Calculated properties

| compound | symmetry | functional | remark | formation energy per atom [eV per atom] | experiment |
|---|---|---|---|---|---|
| SnBr2 | P4_2/mnm | rev-vdW-DF2 | - | -0.99 | SnBr2 (Pnma): formation enthalpy = -260 kJ/mol (298 K) |
| Ir2AgCuAl2 | P4mm | DFT (PBEsol) | - | -0.35 | - |
| PbSnCd2Se4 | R3m | SG4 | doubtful: it includes the strain energy of another functional's geometry | -0.47 | - |
| ordered Sr0.5Ca0.5Pt3In2 | P6/mmm | r2SCAN meta-GGA | - | -0.74 | - |